First-principles data

1. RbCu2VS4 (space group Ama2), Dy on Cu's site, site 4b at 0.25 0.4 0.25, in the growth that favours it most: r2SCAN with HSE06 band edges (remark: further charges may be stable) formation energy E_f of the defect with charge 0 for a Fermi level at the top of the valence band 2.36 eV
2. NaCuTiS3 (space group Pnma), F on S's site, site 4c at 0.09 0.25 0.57, in the growth that favours it most: r2SCAN with HSE06 band edges (remark: further charges may be stable) formation energy E_f of the defect with charge 0 for a Fermi level at the top of the valence band 0.84 eV
3. Al2Mg2Se5 (space group P-3m1), magnesium-site manganese (MnMg), under the most favorable growth conditions for the defect: r2SCAN+rVV10 with HSE06 band edges formation energy E_f of the defect with charge +3 for a Fermi level at the top of the valence band -0.10 eV, formation energy E_f of the defect with charge +2 for a Fermi level at the top of the valence band -0.66 eV, formation energy E_f of the defect with charge +1 for a Fermi level at the top of the valence band -0.45 eV, formation energy E_f of the defect with charge 0 for a Fermi level at the top of the valence band 0.11 eV
4. Cu3AgO2 (space group R-3m), silver interstitial (Ag_i), under the most favorable growth conditions for the defect: r2SCAN with HSE06 band edges formation energy E_f of the defect with charge +1 for a Fermi level at the top of the valence band 0.12 eV
5. NbCuO3 (space group C2/m), copper interstitial (Cu_i), under the most favorable growth conditions for the defect: r2SCAN with HSE06 band edges (remark: further charges may be stable) formation energy E_f of the defect with charge +2 for a Fermi level at the top of the valence band -0.22 eV, formation energy E_f of the defect with charge +1 for a Fermi level at the top of the valence band -0.39 eV
6. rhodium trifluoride (space group R-3c), rhodium interstitial (Rh_i), under the most favorable growth conditions for the defect: r2SCAN with HSE06 band edges formation energy E_f of the defect with charge +2 for a Fermi level at the top of the valence band 1.28 eV
7. potassium orthostannate (space group P-1), tin-site aluminum (AlSn), under the most favorable growth conditions for the defect: r2SCAN with HSE06 band edges formation energy E_f of the defect with charge 0 for a Fermi level at the top of the valence band 0.33 eV
8. Zn2SeS (space group P3m1), zinc-site manganese (MnZn), 1b site at fractional coordinates 1/3, 2/3, 0.48, optimal growth conditions for forming this defect: r2SCAN with HSE06 band edges formation energy E_f of the defect with charge +1 for a Fermi level at the top of the valence band 0.38 eV, formation energy E_f of the defect with charge 0 for a Fermi level at the top of the valence band 0.24 eV
9. AlZn2O2N (space group Cmc21), oxygen antisite on the nitrogen site (ON), equilibrated with the crystal's decomposition phases: r2SCAN with HSE06 band edges (remark: further charges may be stable) formation energy E_f of the defect with charge 0 for a Fermi level at the top of the valence band 1.09 eV
10. ZnLa2BaO5 (space group I4/mcm), barium-site yttrium (YBa), under the most favorable growth conditions for the defect: r2SCAN with HSE06 band edges (remark: further charges may be stable) formation energy E_f of the defect with charge +1 for a Fermi level at the top of the valence band -0.77 eV
11. Al6NaRb2F21 (space group C2), aluminum-site vanadium, 4c site (0.19, 0.22, 0.31), most favorable growth conditions for this defect: r2SCAN with HSE06 band edges (remark: By its imaginary polar vibration the perfect crystal would distort at 0 K, and these numbers are for the undistorted form) formation energy E_f of the defect with charge +2 for a Fermi level at the top of the valence band -5.07 eV, formation energy E_f of the defect with charge +1 for a Fermi level at the top of the valence band -3.62 eV, formation energy E_f of the defect with charge 0 for a Fermi level at the top of the valence band 0.22 eV, formation energy E_f of the defect with charge -1 for a Fermi level at the top of the valence band 7.13 eV
12. Y3ONS2 (space group C2/m), nitrogen-site carbon (CN), under the most favorable growth conditions for the defect: r2SCAN with HSE06 band edges formation energy E_f of the defect with charge +2 for a Fermi level at the top of the valence band 0.33 eV
13. α-titanium nitride bromide (space group Pmmn), nitrogen-site sulfur (SN), equilibrated with the crystal's decomposition phases: r2SCAN+rVV10 with HSE06 band edges (remark: further charges may be stable) formation energy E_f of the defect with charge +1 for a Fermi level at the top of the valence band -0.45 eV
14. A-lanthanum oxide, lanthanum-site iridium (IrLa), under the most favorable growth conditions for the defect: r2SCAN with HSE06 band edges formation energy E_f of the defect with charge +1 for a Fermi level at the top of the valence band 0.05 eV, formation energy E_f of the defect with charge -1 for a Fermi level at the top of the valence band 4.81 eV, formation energy E_f of the defect with charge -2 for a Fermi level at the top of the valence band 7.96 eV
15. ZrO2 (space group Pca21), W on Zr's site, in the growth that favours it most: r2SCAN with HSE06 band edges (remark: further charges may be stable) formation energy E_f of the defect with charge +2 for a Fermi level at the top of the valence band -5.52 eV, formation energy E_f of the defect with charge -1 for a Fermi level at the top of the valence band 5.95 eV, formation energy E_f of the defect with charge -2 for a Fermi level at the top of the valence band 10.74 eV, formation energy E_f of the defect with charge -3 for a Fermi level at the top of the valence band 15.52 eV, formation energy E_f of the defect with charge -4 for a Fermi level at the top of the valence band 20.74 eV
16. Mg2TeSe (space group P3m1), magnesium-site manganese (MnMg), 1b site at fractional coordinates 1/3, 2/3, 0.46, optimal growth conditions for forming this defect: r2SCAN+rVV10 with HSE06 band edges formation energy E_f of the defect with charge +2 for a Fermi level at the top of the valence band 0.56 eV, formation energy E_f of the defect with charge +1 for a Fermi level at the top of the valence band -0.11 eV, formation energy E_f of the defect with charge 0 for a Fermi level at the top of the valence band 0.10 eV
17. In2Ba3O6 (space group I4/mmm), oxygen-site chlorine (ClO), Wyckoff site 4e at 0, 0, 0.3, growth conditions giving the lowest defect formation energy: r2SCAN with HSE06 band edges (remark: further charges may be stable) formation energy E_f of the defect with charge +1 for a Fermi level at the top of the valence band -0.55 eV, formation energy E_f of the defect with charge 0 for a Fermi level at the top of the valence band 1.54 eV
18. Ge2TeSe (space group R3m), tellurium interstitial (Te_i), under the most favorable growth conditions for the defect: r2SCAN+rVV10 with HSE06 band edges (remark: further charges may be stable) formation energy E_f of the defect with charge 0 for a Fermi level at the top of the valence band 0.85 eV, formation energy E_f of the defect with charge -1 for a Fermi level at the top of the valence band 0.86 eV, formation energy E_f of the defect with charge -2 for a Fermi level at the top of the valence band 0.91 eV
19. Hf2ON2 (space group P1), nitrogen-site carbon (CN), Wyckoff position 1a at (0.5, 0.26, 0.03), chemical potentials most favourable to the defect: r2SCAN with HSE06 band edges (remark: further charges may be stable) formation energy E_f of the defect with charge +3 for a Fermi level at the top of the valence band -0.28 eV, formation energy E_f of the defect with charge 0 for a Fermi level at the top of the valence band 3.03 eV, formation energy E_f of the defect with charge -1 for a Fermi level at the top of the valence band 4.04 eV
20. ReLi5O6 (space group C2/m), oxygen interstitial (O_i), under the most favorable growth conditions for the defect: r2SCAN with HSE06 band edges formation energy E_f of the defect with charge +3 for a Fermi level at the top of the valence band -0.56 eV, formation energy E_f of the defect with charge +2 for a Fermi level at the top of the valence band 0.19 eV
21. Cd2HgO3 (space group R-3m), mercury antisite on the cadmium site (HgCd), equilibrated with the crystal's decomposition phases: r2SCAN with HSE06 band edges formation energy E_f of the defect with charge +1 for a Fermi level at the top of the valence band 0.23 eV
22. bismuth niobate (space group P-1), niobium antisite on the bismuth site (NbBi), 2i, frac. coords. 0.22 0.17 0.13, growth conditions minimizing the defect's E_form: r2SCAN with HSE06 band edges formation energy E_f of the defect with charge +2 for a Fermi level at the top of the valence band -3.91 eV, formation energy E_f of the defect with charge +1 for a Fermi level at the top of the valence band -0.66 eV, formation energy E_f of the defect with charge 0 for a Fermi level at the top of the valence band 2.59 eV, formation energy E_f of the defect with charge -1 for a Fermi level at the top of the valence band 6.28 eV
23. Ti2O(PO4)2 (space group P-1), O vacancy, site 2i at 0.13 0.78 0.98, in the growth that favours it most: r2SCAN with HSE06 band edges formation energy E_f of the defect with charge +2 for a Fermi level at the top of the valence band -4.61 eV, formation energy E_f of the defect with charge +1 for a Fermi level at the top of the valence band -1.44 eV
24. perovskite potassium magnesium fluoride (space group Pm-3m), potassium interstitial (K_i), under the most favorable growth conditions for the defect: r2SCAN with HSE06 band edges (remark: further charges may be stable) formation energy E_f of the defect with charge +1 for a Fermi level at the top of the valence band -2.89 eV